DFT results

| crystal | system | method | remark | oxygen-17 quadrupolar coupling C_Q [MHz] | quadrupolar asymmetry parameter ηQ |
|---|---|---|---|---|---|
| a-InGaZnO4 (cooling rate 3 K/ps) | O atom (bonded to 2 In and 1 Ga; to 2 In, 1 Ga and 1 Zn without the defect; 2.46 Å from the defect) at an O vacancy holding one H (charge +1; as H on metal; the missing O was bonded to 2 In, 1 Ga and 1 Zn; nearest metals In at 2.1 Å, Zn at 2.2 Å, Ga at 2.2 Å, In at 2.8 Å and Ga at 3.3 Å) | r²SCAN | such values missed their lab check; a learned potential made the glass; includes a lasting rearrangement of the glass | -3.21 | 0.83 |
| am-Ga2O3 | O atom (of a hydroxyl; neighbours Ga at 2.01 Å (which has 5 O), Ga at 2.07 Å (5 O); H at 0.974 Å; 0.97 Å from the defect) at interstitial H (charge +1; as a hydroxyl; nearest metals Ga at 2.5 Å, Ga at 2.6 Å, Ga at 2.6 Å, Ga at 3.2 Å and Ga at 3.3 Å) | r²SCAN | such values missed their lab check; a learned potential made the glass | -5.72 | 0.22 |